Simulation summary

compound & symmetry & functional & CBM effective mass [m_0] & experiment \\
\hline
Ga$_4$PAs$_3$ & Pc & DFT-PBEsol & 0.05 & GaP0.25As0.75 (alloy, F-43m): electron mass 0.15 m_e (5.7e+18 carriers per cm³, 300 K, n-type, reflectivity and Faraday rotation) \\